{"compound": "gaseous Si(iBu)Cl2", "system": "name: dichloro(isobutyl)silicon", "method": "binary-encounter-Bethe (BEB) theory on G0W0 levels//ωB97X-D3(BJ)", "remark": "not checked against measurements", "electron-impact ionization rate constant (Maxwellian EEDF, Te = 2 eV) [m³/s]": 4.8e-16, "electron-impact ionization rate constant (Maxwellian EEDF, Te = 3 eV) [m³/s]": 4.1e-15, "electron-impact ionization rate constant (Maxwellian EEDF, Te = 5 eV) [m³/s]": 2.8e-14, "electron-impact ionization rate constant (Maxwellian EEDF, Te = 10 eV) [m³/s]": 1.5e-13}
{"compound": "the reaction CH3CH2I* → CH2CH2I* + H* on Mo(110) precovered with 1.1 PhMe per nm²", "system": "1.75 nm² cell", "method": "optB88-vdW//rev-vdW-DF2", "remark": "the same calculation in rev-vdW-DF2 missed its lab check on clean surfaces' barriers; the path may rise further; any barrier to entering the layer is left out; only an estimate, as no saddle converged; further bonds break past the saddle; the top lies below the separated reactants or products", "energy of the activated complex relative to the reactant in the gas phase [eV]": -1.17}
{"compound": "zinc and molybdenum co-doped GaN, rocksalt phase, at 25% and 8.33% of the cation sites, respectively", "system": "fully relaxed, single Ga32Zn12Mo4N48 SQS", "method": "r2SCAN+rVV10", "average effective coordination number of Ga": 5.6, "average bond length lav of Ga [Å]": 2.098, "average effective coordination number of Zn": 5.7, "average bond length lav of Zn [Å]": 2.186, "average effective coordination number of Mo": 4.2, "average bond length lav of Mo [Å]": 1.945}
{"compound": "non-crystalline In–Ga–Zn oxide with [In]:[Ga]:[Zn] = 2:1:2", "system": "Zn atom (neighbours O at 1.90 and 1.99 Å; H at 1.69 Å; nearest metal In at 2.77 Å; 1.69 Å from the defect) at an O vacancy holding one H (charge 0; as H on metal; the missing O was bonded to 2 In and 1 Zn; nearest metals Zn at 1.8 Å, In at 2.2 Å, In at 2.3 Å, Zn at 2.9 Å and Ga at 3.5 Å)", "method": "HSE06 on r2SCAN geometries", "remark": "a learned potential made the glass; it may ionize in a larger cell; this form is never the stable one in HSE06", "Ns↑ − Ns↓ in the atom's PAW sphere [electrons]": 0.055, "spin-up minus spin-down p occupancy of the atom's PAW sphere [electrons]": 0.062, "d component of the site-projected spin magnetisation (PAW sphere) [electrons]": 0.006}
{"compound": "HfZrO4", "space_group": "Pc", "system": "Cr on Hf's site, polar orthorhombic phase, Hf and Zr in alternate (001) planes, charge +1, spin 1/2, about C1 symmetry, nucleus: O with 1 Cr at 1.86 Å and 2 Zr at 2.10 to 2.21 Å, 1.86 Å from the atom with the most spin", "method": "HSE", "remark": "may be spin-contaminated", "isotropic hyperfine interaction with the oxygen-17 nucleus [MHz]": 0.61, "anisotropic ¹⁷O hyperfine coupling constant b (A∥ = a + 2b) [MHz]": -9.39, "¹⁷O CQ [MHz]": -5.00, "η": 0.57, "site spin magnetisation (Voronoi-cell integration) [electrons]": 0.023, "site-projected net spin of p character (PAW sphere) [electrons]": 0.011}
{"compound": "TS2 of HO2⁻-mediated oxidation of the Si-Si bond in the Si(OH)3-SiH(SiH3)2 cluster (silicon model) in aqueous solution", "system": "3 further explicit waters, etchant at 1 mol/L, multistep oxidation; at this point: Si-O forms, Si-Si breaks, O-O breaks and H transfer", "method": "B3LYP-D4/C-PCM", "Si–Si(leaving group) distance [Å]": 2.526, "unsigned wavenumber of the imaginary mode [1/cm]": 414}
{"compound": "H-terminated diamond(111) with a single H on every uppermost C atom", "system": "etch step (*C)3CH + H2O(g) → (*C)2CH(OH) + *CH (H2O breaking the C-C back bond), 0.88 nm² surface cell", "method": "transition-state theory on rev-vdW-DF2//r2SCAN+rVV10", "remark": "r2SCAN+rVV10 missed its lab check on barriers", "log10 of the forward rate per vacant site (s⁻¹) from the gas at a reactant partial pressure of 1 Torr and 25 °C": -101.6, "log10 of the forward rate per vacant site (s⁻¹) from the gas at a reactant partial pressure of 1 Torr and 250 °C": -56.7, "log10 of the forward rate per vacant site (s⁻¹) from the gas at a reactant partial pressure of 1 Torr and 600 °C": -32.7, "log₁₀[k(25 °C)/s⁻¹] for reaction from the adsorbed complex": -95.9}
{"compound": "TiAl3", "space_group": "I4/mmm", "system": "point defect I_{i}, energetically most favorable site, I from gaseous I2 dislodges Al and takes its place, 4 Ti and 8 Al around I, host Al moved off regular sites", "method": "r2SCAN+rVV10 on rescaled r2SCAN geometries", "remark": "not checked against measurements; the lowest interstitial has a host atom off its site, which may take a high barrier to reach; a lower, broken-up form of the interstitial isn't counted", "E_sol (no ZPE) [eV]": 4.91, "heat of solution with the ZPE correction calculated in r2SCAN [eV]": 4.93}